r2SCAN+rVV10 run on Zn3Ta2O8 in No. 15 finished: modulus of rigidity = 44 GPa, modulus of elasticity = 120 GPa
r2SCAN run on Sc2Ni2Tl in No. 65 finished: calculated bandgap = 0.00 eV
r2SCAN+rVV10 run on Ge3Te2Se in No. 164 finished: theoretical density = 6.21 g/cm³, formation energy with respect to competing phases = 64 meV atom⁻¹, E_coh = 3.38 eV per atom
r2SCAN run on CeCr2Al20 in No. 227 finished: modulus of rigidity = 67 GPa, modulus of elasticity = 161 GPa